Simulation summary

Task: estimate the PBE0-D3(BJ)//ωB97X-D3(BJ) result for the gas-phase ion-pair dissociation e⁻ + SeOCl2 → SeOCl⁺ + Cl⁻ + e⁻ (remark: not checked against measurements).
Answer: Eth (thermochemical, 0 K) 8.33 eV

Q: What does one-shot HSE06 on r2SCAN+rVV10 orbitals and geometries give for a free-standing (011) film of 8 cation layers cut from monoclinic (P21/c) Hf0.5Zr0.5O2 (Hf and Zr in alternate planes, with 1 × (O replaced by NH) on each face per 38 Å² cell) (remark: not checked against measurements)?
A: The E_surf (mean of both faces, relative to the crystal and free NH3 and H2O at 0 K) is 1.96 J m-2, the relative energy ΔE with the bulk m-phase (P21/c) and isolated NH3 and H2O at 0 K as reference states is 575.4 meV per cation and the total-energy change per substitution of NH for O on the bare film, with uptake of NH3 and release of H2O (negative when energetically favoured) is 0.974 eV.

Q: What does rev-vdW-DF2//r2SCAN+rVV10 give for CH4 adsorbed on hydroxylated α-Al2O3(0001), with 15.3 bridging OH per nm² (coverage 0.73 per nm², intact) (remark: not checked against measurements)?
A: The energy of adsorption, negative when adsorption is favorable is -0.15 eV.

Q: What does r2SCAN-D4//ωB97X-D3(BJ) give for the gas-phase dissociative electron attachment e⁻ + SiMe3Br → SiMe2Br⁻ + CH3 (remark: not checked against measurements)?
A: The Eth (thermochemical, 0 K) is 2.16 eV.

Task: estimate the transition-state theory on optB88-vdW//r2SCAN+rVV10 (no better than guessing on published processes) result for the initial uptake of (benzene)(1,3-cyclohexadiene)ruthenium with no inhibitor on native copper oxide, modeled as Cu2O(100) with 5.6 bridging OH groups per nm², versus amorphous SiO2 with 4.1 OH groups per nm² (precursor pressure of 10 Pa) (remark: r2SCAN+rVV10 missed its lab check on sticking probabilities; first steps on ideal surfaces, not a film's selectivity; one patch of a glass that a learned potential made; the limits are for a further step that takes 1 s or no time; the slab has a lower form; this approach missed its lab check on selectivity; uptake on SiO2 may be too low; uptake on oxidised Cu is rough).
Answer: lower limit of the base-10 logarithm of the rate of uptake on oxidised Cu relative to that on SiO2 at 150 °C -11.1, lower limit of the base-10 logarithm of the rate of uptake on oxidised Cu relative to that on SiO2 at 250 °C -9.3, lower limit of the base-10 logarithm of the rate of uptake on oxidised Cu relative to that on SiO2 at 350 °C -7.7, upper bound of the log10 uptake-rate ratio of oxidised Cu to SiO2 at 150 °C -10.1, upper bound of the log10 uptake-rate ratio of oxidised Cu to SiO2 at 250 °C -5.3 and upper bound of the log10 uptake-rate ratio of oxidised Cu to SiO2 at 350 °C -2.1

Task: estimate the rev-vdW-DF2 result for CH3NHCH* on Ni(111).
Answer: net QTAIM charge on the adsorbate -0.21 e, Δφ on adsorption at 0.85 nm² per adsorbate -1.07 eV and maximum harmonic vibrational wavenumber of the adsorbate 3325 cm-1

Q: What does ωB97M-V//r2SCAN+rVV10 give for the reaction O-Zr(NMe2)3* + H2O → O-Zr(NMe2)2(OH)* + HNMe2 (co-reactant's ligand exchange; following O-H* + Zr(NMe2)4 → O-Zr(NMe2)3* + HNMe2; the grafted Zr is bonded to one O and one OH of the surface) on α-cristobalite SiO2(101) with 4.9 single silanols per nm² (1.63 nm² cell) (remark: not checked against measurements; the starting surface has a lower form)?
A: The pre-reaction adsorption energy, negative when bound is -0.75 eV and the energy of reaction from isolated reactants to isolated products, at the best site identified is -0.68 eV.

Q: What does a collision-limit estimate on ωB97M-V//PBE0-D3(BJ) give for the gas-phase reaction [CuMe]2 → 2 CuMe (remark: not checked against measurements; unsure, as CCSD(T) disagrees)?
A: The log₁₀ of the upper-bound high-pressure-limit rate coefficient in s⁻¹ at 200 °C is 4.4, the log₁₀ of the upper-bound high-pressure-limit rate coefficient in s⁻¹ at 300 °C is 6.4 and the log₁₀ of the upper-bound high-pressure-limit rate coefficient in s⁻¹ at 400 °C is 7.8.

Task: estimate the HSE06 (partly with r2SCAN force constants) + T-matrix and Boltzmann transport result for a tin-for-carbon substitution (Sn_C) in zinc-blende SiC (charge-neutral) (remark: the same calculation in r2SCAN missed its lab check; may not be converged in the phonon mesh).
Answer: defect density threshold for 10% suppression of κph at T = 300 K 1.5e+18 per cm³ and defect density threshold for 50% suppression of κph at T = 300 K 3.7e+19 per cm³

Task: estimate the r²SCAN result for an O atom (bonded to 2 In and 1 Ga; 2.61 Å from the defect) at interstitial H (charge +1; as a hydroxyl; nearest metals Ga at 2.5 Å, In at 2.6 Å, In at 2.8 Å, Zn at 2.8 Å and Ga at 2.8 Å) in am-InGaZnO4 (remark: not checked against measurements; a learned potential made the glass; without the cell's charged background, about 0.2 eV higher per unit of positive charge; with the core hole its sign may differ).
Answer: initial-state oxygen 1s core-electron binding energy minus its mean value in the film without defects 0.11 eV and initial-state O 1s core-level binding energy shift relative to the same atom in the defect-free structure 0.17 eV

Task: estimate the LDA result for polar orthorhombic (Pca21) Hf0.5Zr0.5O2 with Ti on 6.25% of the cation sites (one Hf15Zr15Ti2O64 quasi-random supercell as a single-domain (001) film, equibiaxial strain of -3%, Voigt axes set with 1 on the long axis and 3 on the polarization vector counted from the fluorite structure) (remark: not checked against measurements).
Answer: e31 -0.57 C m⁻², e32 -1.85 C m⁻², e15 0.04 C m⁻² and e24 1.01 C m⁻²

Q: What does transition-state theory on ωB97M(2)//PBE0-D3(BJ) give for the gas-phase reaction La(iPr)3 → LaH(iPr)2 + propene (remark: not checked against measurements; the saddle lies below the separated products)?
A: The log10 k∞ (s⁻¹) at 200 °C is 5.8, the log10 k∞ (s⁻¹) at 300 °C is 7.1 and the log10 k∞ (s⁻¹) at 400 °C is 8.1.

Task: estimate the HSE06 on r2SCAN geometries result for a Zn atom (bonded to 4 O; 3.40 Å from the defect) at an O vacancy (charge 0; the missing O was bonded to 2 Ga and 1 Zn; nearest metals Ga at 1.6 Å, Ga at 1.6 Å, Zn at 2.9 Å, Zn at 3.4 Å and Zn at 3.4 Å) in amorphous GaZnO_x (Ga/Zn = 1/2) (remark: such values missed their lab check; a learned potential made the glass; includes a lasting rearrangement of the glass).
Answer: ⁶⁷Zn NMR quadrupolar coupling parameter C_Q -42.3 MHz

Task: estimate the RPBE on rescaled rev-vdW-DF2 geometries result for Ge in place of one Si atom 4.4 Å below the Si-terminated C54-TiSi2(111) surface (axes a < b < c) (remark: the same calculation in rev-vdW-DF2 missed its lab check on pure metals; the clean surface is partly reconstructed).
Answer: substitution energy of Ge for Si relative to bulk Ge and bulk Si 0.35 eV

Task: estimate the scalar-relativistic Hartree-Fock result for the Ge + Tc system (two neutral atoms in free space) (lowest unrestricted SCF solution located) (remark: unlike r2SCAN's).
Answer: 2M_S at R = 1.3 Å 3, 2M_S at R = 1.4 Å 3 and 2M_S at R = 1.5 Å 3

Task: estimate the RPBE result for interstitial oxygen (O_i) in Co (P63/mmc) (ferromagnetic, energetically preferred site, O with 6 Co neighbors) (remark: rough, from a coarse k-mesh).
Answer: relaxation volume 10.1 Å^3